Simulation summary

tetragonal CaTi2Ir3 intermetallic (space group P4/mmm); DFT-PBEsol; formation energy -0.70 eV/atom
orthorhombic Ca2C3 (calcium carbide) (space group Pnnm); vdW-DF3-opt1; formation energy -0.22 eV/atom
ZrSeS (space group Cm); DFT (LDA) (remark: doubtful: it includes the strain energy of another functional's geometry); formation energy -1.55 eV/atom
Ga2B2AsP3 (space group Pm); SevenNet-l3i5 (machine-learned potential); formation energy -0.19 eV/atom
tetragonal SrCu2O4 (strontium copper oxide) (space group I41/a); AM05; formation energy -1.28 eV/atom
cubic Pd3Si (palladium silicide) (space group Pm-3m); DFT-PBEsol; formation energy -0.46 eV/atom; vs lab value: Pd3Si (Pnma): formation enthalpy = -0.655 eV/atom (298 K)
hexagonal ordered RbCuSe0.5Te0.5 (space group P-6m2); DFT (r2SCAN); formation energy -0.72 eV/atom
monoclinic Mg2LaTaO6 (magnesium lanthanum tantalum oxide) (space group C2/m); DFT-PBEsol; formation energy -2.87 eV/atom